DFT results

| Crystal | Space group | Theory | Result |
|---|---|---|---|
| RbSrSbS4 | No. 11 | r2SCAN+rVV10 | mean Bader charge (Rb) 0.85 e; mean Bader charge (Sr) 1.57 e; mean Bader charge (Sb) 1.63 e; mean Bader charge (S) -1.01 e |
| Eu3SiO6 | Cmc21 | r2SCAN meta-GGA | mean Bader basin volume (Eu) 16.2 Å³; mean Bader basin volume (Si) 2.9 Å³; mean Bader basin volume (O) 15.2 Å³ |
| CuCoTe4 | No. 12 | r2SCAN meta-GGA | quadrupole coupling size (Co) 9.73 MHz; highest NQR line (Co) 2.07 MHz |
| VRh5In4 | P4/mmm | r2SCAN meta-GGA | plasma frequency 2.99 eV; rms Fermi velocity 3.17 ×10⁵ m/s; resistivity times mean free path 20.2 ×10⁻¹⁶ Ω m²; lowest plasma frequency 2.75 eV; highest plasma frequency 3.42 eV; resistivity times mean free path along best axis 17.3 ×10⁻¹⁶ Ω m² |
| EuCoTeO6 | No. 163 | r2SCAN+U | nearest neighbours (Co–O) 1.91 Å; nearest neighbours (Te–O) 1.93 Å; nearest neighbours (Eu–O) 2.35 Å |
| Sr3Au4In | Immm | r2SCAN meta-GGA | interband ε2 (3 eV) 4.8; interband ε2 (5 eV) 4.2 |
| MgCdPu2O8 | No. 65 | r2SCAN meta-GGA | sizes of spin moments (with spin-orbit coupling, Pu) 1.78 μB |
| Cs3Rb2TlBr6 | No. 12 | r2SCAN+rVV10 | electrons per atom (filled shells, Cs 5p) 6.0; band centre from the valence band top (filled shells, Cs 5p) -6.95 eV; electrons per atom (filled shells, Rb 4p) 6.0; band centre from the valence band top (filled shells, Rb 4p) -9.32 eV; electrons per atom (filled shells, Tl 6s) 2.0; band centre from the valence band top (filled shells, Tl 6s) -3.24 eV |
| LiCa2FeN2 | No. 136 | HSE06 hybrid DFT | computed band gap 1.8 eV |
| KRuBr6 | F-43m | r2SCAN+rVV10 | nearest neighbours (Ru–Br) 2.47 Å; nearest neighbours (K–Br) 3.59 Å |
| C8H11NO3S2 | No. 2 | r2SCAN+rVV10 | shear modulus 6.2 GPa; Young's modulus 15.7 GPa; Poisson ratio 0.27; density 1.55 g/cm³; hydrostatic bulk modulus 11.2 GPa; universal anisotropy index 2.2 |
| ScCuSi | P63mc | r2SCAN meta-GGA | absorption of a small sphere in water (400 to 700 nm) 13 μm²/μm³; absorption of a small sphere in water (700 to 1350 nm) 2.5 μm²/μm³ |